| formula | system | functional | remark | surface energy per unit area [J/m²] |
|---|---|---|---|---|
| (110) surface of rutile (P42/mnm) GeO2 | Δμ_H2O = -1.5 eV relative to a free H2O molecule at 0 K, lowest-energy termination found | r2SCAN+rVV10 | this method missed its lab check | 1.30 |
| (201) facet of antipolar orthorhombic HfO2 (Pbca) | long axis a, with water at a chemical potential of -1.5 eV from a free molecule's energy at 0 K, lowest termination found | r2SCAN+rVV10 | this method missed its lab check | 1.70 |
| (10-10) surface of wurtzite (P63mc) ZnO | Δμ_H2O = -1.5 eV relative to a free H2O molecule at 0 K, lowest-energy termination found | r2SCAN+rVV10 | this method missed its lab check | 1.29 |
| (01-12) surface of α (corundum, R-3c) Ga2O3 | Δμ_H2O = -1.5 eV relative to a free H2O molecule at 0 K, lowest-energy termination found | r2SCAN+rVV10 | this method missed its lab check | 1.74 |